SiO2 layer on Si(110), Si dangling bond (backed by three Si, a centre of the Pb family) near the interface, 0.7 Å into the Si from interface 2, total charge 0, reaction: Si• + HF → Si-F + H
functional: LC-ωPBE
remark: one path at one site in one model; an end point may not be fully relaxed; not checked against measurements
reaction energy at infinite separation of reactants and products: 0.46 eV

Si dangling bond back-bonded to three Si atoms near the HfSiO4/Si(001) interface, 0.6 Å into the Si from interface 1, the upper (001) face of Si against HfSiO4, total charge 0, reaction: Si• + HCl → Si-Cl + H
functional: DFT-r2SCAN
remark: one path at one site in one model; not checked against measurements
reaction energy at infinite separation of reactants and products: 1.09 eV

near-interface Ge dangling bond (back bonds: 2 Ge, 1 O) in Al2O3 on Ge(001), 0.9 Å into the Ge from interface 1, the upper (001) face of Ge against Al2O3, total charge 0, reaction: Ge• + HF → Ge-F + H
functional: RPBE
remark: one path at one site in one model; a carrier stays in the bands, so the reacting atoms have another charge; not checked against measurements
reaction energy at infinite separation of reactants and products: 1.46 eV

near-interface trivalent silicon (two N back bonds, one O back bond), Si2N2O on Si(001), 3.4 Å into the amorphous Si2N2O from interface 2, total charge 0, reaction: Si• + HF → Si-F + H
functional: LC-ωPBE
remark: one path at one site in one model; an end point may not be fully relaxed; not checked against measurements
reaction energy at infinite separation of reactants and products: -0.02 eV

Si dangling bond (Si₂Ge back-bonds) near the interface of HfO2/SiO2 with Si0.5Ge0.5(001) strained to the Si lattice, 0.6 Å into the Si0.5Ge0.5 from interface 4, the lower (001) face of Si0.5Ge0.5 against SiO2, total charge 0, reaction: Si• + H2 → Si-H + H
functional: DFT-HSE06
remark: one path at one site in one model; this method missed its lab check
reaction energy at infinite separation of reactants and products: 1.23 eV

Ga dangling bond with two As and one O back-bond near the Al2O3/cation-terminated In0.5Ga0.5As(001) interface, 0.5 Å into the In0.5Ga0.5As from interface 1, the upper cation-terminated (001) face of In0.5Ga0.5As against Al2O3, total charge 0, reaction: Ga• + H2 → Ga-H + H
functional: r2SCAN+rVV10
remark: one path at one site in one model; not checked against measurements
reaction energy at infinite separation of reactants and products: 1.53 eV

a Si dangling bond (backed by three C) near the interface of SiO2 on the polar faces of 4H-SiC, 0.8 Å into the 4H-SiC from interface 1, the Si face, (0001), of 4H-SiC against SiO2, total charge 0, reaction: Si• + HCl → Si-Cl + H
functional: HISS
remark: one path at one site in one model; an end point may not be fully relaxed; not checked against measurements
reaction energy at infinite separation of reactants and products: 1.56 eV

dangling bond on an N atom bonded to three Ga, near the HfO2–GaN(0001) interface, 1.2 Å into the GaN from interface 2, the N face, (000-1), of GaN against HfO2, total charge 0, reaction: N• + H2 → N-H + H
functional: LC-ωPBE
remark: one path at one site in one model; not checked against measurements
reaction energy at infinite separation of reactants and products: -0.23 eV

Si4O5N2 layer on Si(001), Si dangling bond (backed by three Si, a centre of the Pb family) near the interface, 0.9 Å into the Si from interface 1, total charge 0, reaction: Si• + H2 → Si-H + H
functional: LC-ωPBE
remark: one path at one site in one model; the same calculation in HSE06 missed its lab check
reaction energy at infinite separation of reactants and products: 1.23 eV

a Si dangling bond (backed by three N) near the interface of Si3N4 on GaN(1-100), 5.0 Å into the amorphous Si3N4 from interface 2, total charge 0, reaction: Si• + H2 → Si-H + H
functional: DFT-HSE06
remark: one path at one site in one model; the bonds that change differ from those named; an end point may not be fully relaxed; not checked against measurements
reaction energy at infinite separation of reactants and products: 0.78 eV

dangling bond on an N atom bonded to three Ga, near the Al2O3–GaN(0001) interface, 1.1 Å into the GaN from interface 2, the N face, (000-1), of GaN against Al2O3, total charge 0, reaction: N• + H2 → N-H + H
functional: RPBE
remark: one path at one site in one model; not checked against measurements
reaction energy at infinite separation of reactants and products: -0.02 eV